{"compound": "Sc2Te (scandium telluride)", "space_group": "I4/mmm, #139", "system": "-3% (001) biaxial strain", "method": "DFT (r2SCAN)", "DOS within ~0.2 eV of EF [states/eV per atom]": 0.794, "strain energy [meV/atom]": 18.81, "mean in-plane stress σ∥ (positive = tensile) [GPa]": -4.742}